DFT-r2SCAN predicts that Nb3As3I2Br (Cm) (remark: doubtful: it includes the strain energy of another functional's geometry) has an energy of mixing ΔE_mix (reference states: NbAsI and NbAsBr, both in space group Cm) of 7.723 meV per atom. MACE-MPA-0 (machine-learned potential) gives Nb₃As₃IBr₂ (Cm, monoclinic) (remark: doubtful: the cell and its end members may not have kept one structure) an energy of mixing ΔE_mix (reference states: NbAsI and NbAsBr, both in space group Cm) of 31.16 meV per atom.